First-principles data

At the r²SCAN+rVV10 level, the band of the bend of OH bonded to Si (mixed with the Si-O stretch of OH bonded to Si; one mode per cell) at the reacting site before the step O-HfCl3* + MeOH → O-HfCl2(OMe)* + HCl (earlier: HfCl4 binds at O-H and loses Cl as HCl) on α-cristobalite SiO2(101) surface with 4.9 single silanol groups per nm² (cell area 1.6 nm²) (remark: such values missed their lab check in r2SCAN+rVV10) shows a vibrational frequency in the harmonic approximation of 911 cm-1.

At the GGA-PBEsol level, the band of the symmetric Si-C stretch of CH3 bonded to Si (mixed with the symmetric Si-O stretch of O bonded to two Si; one mode per cell) at the reacting site after the step O-H* + SiMe3(NMe2) → O-SiMe3* + HNMe2 on Si(100)-(2×1), with one OH and one H on each dimer, and every OH on the same side of the row (1.2 nm² cell) (remark: the product may have lower forms) shows a vibrational frequency in the harmonic approximation of 638 cm-1.

According to r²SCAN+rVV10, the band of the rock of CH3 bonded to Si (the 3rd highest in wavenumber of 3 such; one mode per cell) at the reacting site after the step O-H* + SiMe3(NMe2) → O-SiMe3* + HNMe2 on O-terminated TiN(111) (a full O layer at the next N sites) with H on 1/3 of the O atoms (cell area 0.9 nm²) (remark: such values missed their lab check in r2SCAN+rVV10; an idealized termination; the product may have lower forms) has a vibrational frequency in the harmonic approximation of 683 cm-1 and a harmonic wavenumber ν̃ of the deuterated analogue (D instead of H) of 512 cm-1.

According to PBEsol at r²SCAN's lattice, Zr on Al's site next to interstitial H in wurtzite AlN (P63mc) (charge 0, Cs symmetry, local vibrational mode: the 2nd highest of 3) has a vibrational frequency in the harmonic approximation of 1414 cm-1.

According to r²SCAN, the (C_{S}–C_{S}) defect complex in 2H-WS2 (2H polytype, at the measured lattice, charge 0, D3h symmetry, local vibrational mode: the 3rd highest of 5, shared by the defect's C and C, 2-fold degenerate) has a vibrational frequency in the harmonic approximation of 677 cm-1, a harmonic frequency from the reduced set of displacements used to compare functionals of 679 cm-1 and a wavenumber ν̃ in the harmonic approximation with both defect C atoms labelled with C-13 instead of C-12 of 651 cm-1.

At the GGA-PBEsol level, the band of the bend of OH bonded to two Al (mixed with the symmetric N-C stretch of CH3 bonded to N; rock of CH3 bonded to N; the higher in wavenumber of 2 such; one mode per cell) at the reacting site before the step O-H* + O-SiMe2(NMe2)* → (O)2SiMe2* + HNMe2 (earlier: SiMe2(NMe2)2 binds at O-H and loses NMe2 as HNMe2) on hydroxyl-covered (0001) face of alpha-Al2O3 with 15.3 bridged OH groups/nm² (cell area 1.4 nm²) (remark: such values missed their lab check in r2SCAN+rVV10) shows a vibrational frequency in the harmonic approximation of 1024 cm-1.

At the r²SCAN+rVV10 level, the band of the symmetric C-H stretch of CH3 bonded to Ir (one mode per cell) at the reacting site after the step GaMe3 → GaMe2* + Me* on bare Ir(111) surface (cell area 1.0 nm²) (remark: such values missed their lab check in r2SCAN+rVV10; the product may have lower forms) shows a vibrational frequency in the harmonic approximation of 2991 cm-1, an anharmonic frequency (Morse estimate) of 2859 cm-1 and a harmonic wavenumber ν̃ of the deuterated analogue (D instead of H) of 2139 cm-1.

At the r²SCAN+rVV10 level, the band of the bend of OH bonded to two Hf (the 4th highest in wavenumber of 6 such; 2 modes per cell) on amorphous HfO2 with 6.7 OH per nm² (1.2 nm² cell) (remark: such values missed their lab check in r2SCAN+rVV10; one small patch, and a learned potential made the glass) shows a mean harmonic wavenumber weighted by IR intensity of 736 cm-1 and a harmonic wavenumber ν̃ of the deuterated analogue (D instead of H) of 567 cm-1.

According to r²SCAN+rVV10, the band of the antisymmetric Mo-Cl stretch of Cl bonded to Mo and Ru (one mode per cell) at the reacting site after the step MoCl4* → MoCl3* + Cl* (earlier: MoCl5 dissociates at its bond to Cl) on bare Ru(0001) surface (cell area 1.0 nm²) (remark: such values missed their lab check in r2SCAN+rVV10; the product may have lower forms) has a vibrational frequency in the harmonic approximation of 319 cm-1.

According to r²SCAN+rVV10, the band of the rock of SiH3 bonded to Ge (2 modes per cell) at the reacting site after the step SiH4(g) → SiH3* + H* (at the two atoms of one dimer (bare Ge and bare Ge)) on otherwise Cl-covered Ge(001)-2×1 (2.6 nm² cell) (remark: the product may have lower forms) has a mean harmonic wavenumber weighted by IR intensity of 515 cm-1 and a harmonic wavenumber ν̃ of the deuterated analogue (D instead of H) of 380 cm-1.

At the rev-vdW-DF2 level, the band of the bend of NH bonded to Mo and Si (mixed with the Mo-N stretch of N bonded to C and Mo; one mode per cell) at the reacting site after the step N-H* + Mo(NtBu)2(NMe2)2 → N-Mo(NtBu)2(NMe2)* + HNMe2 on (0001) surface of β-Si3N4 bearing 6.0 NH2 and 6.0 NH per square nanometer (cell area 1.5 nm²) (remark: such values missed their lab check in r2SCAN+rVV10; the product may have lower forms) shows a vibrational frequency in the harmonic approximation of 1100 cm-1.

At the r²SCAN level, Sn on Ga's site next to interstitial F in wurtzite GaN (P63mc) (charge 0, Cs symmetry, local vibrational mode: the 5th highest of 6, in a phonon gap) (remark: its lab check passed, but had no case like this) shows a vibrational frequency in the harmonic approximation of 394 cm-1.

At the rev-vdW-DF2 level, the band of the rock of CH3 bonded to Si (mixed with the rock of CH3 bonded to Mo and Si; the lower in wavenumber of 2 such; one mode per cell) at the reacting site before the step F* + SiMe3* → SiMe3F (earlier: SiMe3F dissociates at its bond to F) on bare Mo(110) surface (cell area 1.1 nm²) (remark: such values missed their lab check in r2SCAN+rVV10) shows a vibrational frequency in the harmonic approximation of 707 cm-1.

At the HSE06 at r²SCAN's lattice level, the (Li_{i}–Si_{As}) defect complex in zinc-blende GaAs (F-43m, no. 216) (charge 0, C3v symmetry, local vibrational mode: the 2nd highest of 4, shared by the defect's Si and Li, 2-fold degenerate) shows a vibrational wavenumber in the harmonic approximation using a cell with 64 sites and a single k point of 370 cm-1.

According to GGA-PBEsol, the (N_{S}–C_{S}) defect complex in 2H-MoS2 (P63/mmc, no. 194) (2H polytype, at the measured lattice, charge -1, C3v symmetry, local vibrational mode: the 2nd highest of 4, shared by the defect's C and N) has a vibrational frequency in the harmonic approximation of 750 cm-1.

At the r²SCAN level, the (H_{i}–Ti_{Mg}) defect complex in MgO (Fm-3m, no. 225) (charge +1, C3v symmetry, local vibrational mode: the highest of 2, mainly a stretch of Ti-H) shows a vibrational frequency in the harmonic approximation of 2128 cm-1 and a harmonic frequency with the defect's H replaced by D of 1524 cm-1.

According to r²SCAN, the (V_{La}–N_{O}) defect complex in rhombohedral LaAlO3 (R-3c, no. 167) (charge +1, C1 symmetry, further mode above the host's phonon bands: the highest of 3, largest on an O with 2 Al and 3 La as neighbours) has a vibrational frequency in the harmonic approximation of 825 cm-1.

According to r²SCAN+rVV10, the band of the skeletal bend at C bonded to Al and O (mixed with the skeletal bend at Al bonded to 9 Al and C; motion of the slab's own bonds; one mode per cell) at the reacting site after the step Mo(CO)6 → Mo(CO)5* + CO* on bare Al(111) surface (cell area 1.1 nm²) (remark: such values missed their lab check in r2SCAN+rVV10; the product may have lower forms) has a vibrational frequency in the harmonic approximation of 302 cm-1.

According to rev-vdW-DF2, the band of the bend of OH bonded to Ga (mixed with the bend of OH bonded to two Zn; the higher in wavenumber of 2 such; one mode per cell) at the reacting site after the step O-HfCl3* + H2O → O-HfCl2(OH)* + HCl (earlier: HfCl4 binds at O-H and loses Cl as HCl) on a-InGaZnO4 terminated by OH at an areal density of 6.9 nm⁻² (cell area 1.2 nm²) (remark: such values missed their lab check in r2SCAN+rVV10; one small patch, and a learned potential made the glass; other bonds also changed, which the equation doesn't show; the product may have lower forms) has a vibrational frequency in the harmonic approximation of 986 cm-1.

According to PBEsol at r²SCAN's lattice, Si on Sb's site next to a vacancy of Sb in zinc-blende GaSb (F-43m) (charge +2, Cs symmetry, local vibrational mode: the 2nd highest of 3) has a vibrational wavenumber in the harmonic approximation using a cell with 64 sites and a single k point of 350 cm-1.

According to RPBE at r²SCAN's lattice, the (H_{i}–Zr_{Y}) defect complex in C-type Y2O3 (charge 0, C1 symmetry, local vibrational mode: the highest of 3) has a vibrational frequency in the harmonic approximation of 1141 cm-1.

According to HSE06 at r²SCAN's lattice, P on Si's site next to Ti on Si's site in 4H-SiC (P63mc) (4H polytype, charge 0, C1 symmetry, local vibrational mode: the only one, mostly of atoms other than the defect's P, in a phonon gap) (remark: its lab check passed, but had no case like this) has a vibrational frequency in the harmonic approximation of 673 cm-1.

According to r²SCAN+rVV10, the band of the C-H stretch of CH3 bonded to N (the 2nd highest in wavenumber of 3 such; one mode per cell) at the reacting site after the step SiMe3(NMe2) → SiMe3* + NMe2* on bare hexagonal La2O3(0001) (1.2 nm² cell) (remark: such values missed their lab check in r2SCAN+rVV10; the product may have lower forms) has a vibrational frequency in the harmonic approximation of 2855 cm-1, an anharmonic frequency (Morse estimate) of 2708 cm-1 and a harmonic wavenumber ν̃ of the deuterated analogue (D instead of H) of 2086 cm-1.

At the r²SCAN+rVV10 level, the band of the O-H stretch of hydrogen-bonded OH bonded to two Zr (4 modes per cell) on hydroxylated (001) surface of monoclinic ZrO2 with 7.5 bridging OH groups per nm² (cell area 1.1 nm²) (remark: such values missed their lab check in r2SCAN+rVV10) shows a mean harmonic wavenumber weighted by IR intensity of 3537 cm-1 and a harmonic wavenumber ν̃ of the deuterated analogue (D instead of H) of 2574 cm-1.